Computed values

1. Ta5N6 (P63/mcm), C trapped at a vacancy of N, C next to 5 Ta and 1 N: r²SCAN (remark: the real crystal is probably full of vacancies, unlike this ideal one) shortest C-Ta distance 2.08 Å, shortest C-N distance 2.70 Å, distance of C from the nearest ideal N site (a vacated one) 0.06 Å